DFT results

SnTiZrSe$_{6}$, I$_{Se}$ center (next to 2 Sn and 1 Ti) in a sheet, 8.33% I doping; GGA-PBEsol; height between the outermost atoms 3.555 Å; mean distance from the doped site to its 3 nearest neighbours 3.008 Å; change in area per atom 1.457 %
Zr$_{3}$Hf$_{2}$S$_{10}$, As$_{S}$ center (site 1 of 5) in a sheet, 10% As doping; r²SCAN; height between the outermost atoms 3.209 Å; mean distance from the doped site to its 3 nearest neighbours 2.722 Å; change in area per atom -0.178 %
Hf$_{3}$S$_{2}$Se$_{2}$Te$_{2}$, neutral V$_{Te}$ center in a sheet, 27-site supercell; GGA-PBEsol; height between the outermost atoms 3.925 Å; mean outward shift of the defect site's first shell of neighbours 0.291 Å; largest shift of a host atom 0.306 Å
BiCdO$_{2}$Cl, neutral V$_{Bi}$ center in a sheet, 20-site supercell; GGA-PBEsol; height between the outermost atoms 5.799 Å; mean outward shift of the defect site's first shell of neighbours 0.355 Å; largest shift of a host atom 2.203 Å
WSSe, neutral S-on-W antisite in a sheet, 36-atom cell; GGA-PBE; height between the outermost atoms 3.391 Å; mean outward shift of the defect site's first shell of neighbours 0.073 Å; largest shift of a host atom 0.186 Å
gallium monosulfide, neutral V$_{Ga}$ center in a sheet, 36-site supercell; GGA-PBE; height between the outermost atoms 4.704 Å; mean outward shift of the defect site's first shell of neighbours 0.117 Å; largest shift of a host atom 0.796 Å
CoPI (space group No. 29), nanosheet, 1 layer thick; rev-vdW-DF2; height between the outermost atoms 5.702 Å
Sb6SSe4Te4, Si substituting for Sb (site 3 of 4) in a sheet, 16.7% Si; GGA-PBEsol; height between the outermost atoms 6.824 Å; mean distance from the doped site to its 6 nearest neighbours 2.682 Å; change in area per atom -2.272 %
germanium(II) selenide, neutral V$_{Ge}$ center in a sheet, 36-site supercell; GGA-PBEsol; height between the outermost atoms 2.813 Å; mean outward shift of the defect site's first shell of neighbours 0.100 Å; largest shift of a host atom 0.162 Å
HfSSe, neutral V$_{Se}$ center in a sheet, 36-site supercell; r²SCAN; height between the outermost atoms 3.425 Å; mean outward shift of the defect site's first shell of neighbours 0.394 Å; largest shift of a host atom 0.395 Å
Bi$_{2}$Te$_{2}$S, neutral Te$_{Bi}$ center in a sheet, 35-site supercell; GGA-PBE; height between the outermost atoms 7.080 Å; mean outward shift of the defect site's first shell of neighbours -0.040 Å; largest shift of a host atom 0.083 Å
GaInTe$_{2}$, neutral V$_{Te}$ center (next to 3 Ga) in a sheet, 36-site supercell; GGA-PBEsol; height between the outermost atoms 5.694 Å; mean outward shift of the defect site's first shell of neighbours -0.346 Å; largest shift of a host atom 0.401 Å
Ga$_{2}$TeSe, neutral V$_{Te}$ center (site 3 of 3) in a sheet, 36-site supercell; GGA-PBE; height between the outermost atoms 5.492 Å; mean outward shift of the defect site's first shell of neighbours -0.151 Å; largest shift of a host atom 0.587 Å
TaSe2, Sb substituting for Ta in a sheet, 14.3% Sb; GGA-PBE; height between the outermost atoms 3.420 Å; mean distance from the doped site to its 6 nearest neighbours 2.807 Å; change in area per atom 3.913 %
Sn$_{3}$CdO$_{4}$, Ag$_{Sn}$ center (site 2 of 2) in a sheet, 16.7% Ag doping; GGA-PBE; height between the outermost atoms 2.426 Å; mean distance from the doped site to its 4 nearest neighbours 2.448 Å; change in area per atom 5.007 %
BiSbTe3, Si substituting for Sb in a sheet, under +0.8% of biaxial strain in its plane, 25% Si; GGA-PBEsol; height between the outermost atoms 7.341 Å; mean distance from the doped site to its 6 nearest neighbours 2.857 Å; change in area per atom 0.000 %
antimony(III) selenide, neutral V$_{Sb}$ center (6-fold site) in a sheet, 30-site supercell; GGA-PBE; height between the outermost atoms 5.801 Å; mean outward shift of the defect site's first shell of neighbours 0.042 Å; largest shift of a host atom 0.266 Å
TiSSe, Br substituting for Se in a sheet, 14.3% Br; GGA-PBEsol; height between the outermost atoms 3.006 Å; mean distance from the doped site to its 3 nearest neighbours 2.676 Å; change in area per atom 0.945 %
HfPtSe2Te2, neutral Pt vacancy in a sheet, 36-atom cell; GGA-PBEsol; height between the outermost atoms 4.191 Å; mean outward shift of the defect site's first shell of neighbours 0.080 Å; largest shift of a host atom 0.779 Å
gallia, slab model of the (0001) surface, around 9 angstroms thick, outermost gallium swapped out for lutetium; GGA-PBE (remark: doubtful); height between the outermost atoms 8.084 Å; distance from a replaced site to the nearest atom of the rest of the film 1.983 Å
Sb$_{4}$S$_{3}$Te$_{3}$, neutral V$_{Sb}$ center (next to 1 S and 5 Te) in a sheet, 20-site supercell; GGA-PBEsol; height between the outermost atoms 7.014 Å; mean outward shift of the defect site's first shell of neighbours -0.149 Å; largest shift of a host atom 0.983 Å
tantalum disulphide, In$_{Ta}$ center in a sheet, 14.3% In doping; GGA-PBE; height between the outermost atoms 3.042 Å; mean distance from the doped site to its 6 nearest neighbours 2.600 Å; change in area per atom 4.946 %
elemental cadmium, slab model of the (111) surface, around 13 angstroms thick, outermost cadmium swapped out for tin; GGA-PBEsol (remark: doubtful); height between the outermost atoms 10.32 Å; distance from a replaced site to the nearest atom of the rest of the film 3.203 Å
TaHfSe$_{4}$, Cl$_{Se}$ center (next to 1 Hf and 2 Ta) in a sheet, -3% in-plane biaxial strain, 6.25% Cl doping; GGA-PBE; height between the outermost atoms 3.456 Å; mean distance from the doped site to its 3 nearest neighbours 2.667 Å; change in area per atom 0.000 %
carbon (space group No. 166), nanosheet, 3-layer stack; rVV10 (remark: doubtful: the cell's symmetry or starting geometry may have kept it from a lower structure); height between the outermost atoms 6.990 Å; mean spacing of the layers 3.495 Å
PbSnSSe, neutral Sn$_{Pb}$ center in a sheet, 36-site supercell; DFT-LDA; height between the outermost atoms 2.818 Å; mean outward shift of the defect site's first shell of neighbours -0.042 Å; largest shift of a host atom 0.059 Å
Hf$_{2}$Te$_{3}$S$_{3}$, Se$_{S}$ center (next to 2 Hf and 2 Te) in a sheet, 8.33% Se doping; GGA-PBE; height between the outermost atoms 6.942 Å; mean distance from the doped site to its 4 nearest neighbours 2.777 Å; change in area per atom 2.128 %
SnZrS$_{2}$Se$_{2}$, Cl$_{Se}$ center in a sheet, 12.5% Cl doping; GGA-PBE; height between the outermost atoms 3.423 Å; mean distance from the doped site to its 3 nearest neighbours 2.839 Å; change in area per atom 1.292 %
LaLuTe$_{6}$, neutral V$_{Te}$ center (next to 4 La and 1 Lu) in a sheet, 32-site supercell; GGA-PBE; height between the outermost atoms 9.339 Å; mean outward shift of the defect site's first shell of neighbours 0.124 Å; largest shift of a host atom 0.247 Å
TiHf$_{2}$S$_{6}$, neutral Hf$_{Ti}$ center in a sheet, 36-site supercell; GGA-PBEsol; height between the outermost atoms 2.936 Å; mean outward shift of the defect site's first shell of neighbours 0.086 Å; largest shift of a host atom 0.088 Å
BiSbSeTe$_{2}$, neutral Te$_{Sb}$ center in a sheet, 20-site supercell; GGA-PBEsol; height between the outermost atoms 7.167 Å; mean outward shift of the defect site's first shell of neighbours 0.101 Å; largest shift of a host atom 0.352 Å
Hf2ZrSe3Te3, As substituting for Te (site 1 of 3) in a sheet, 16.7% As; GGA-PBEsol; height between the outermost atoms 3.707 Å; mean distance from the doped site to its 3 nearest neighbours 2.624 Å; change in area per atom -1.129 %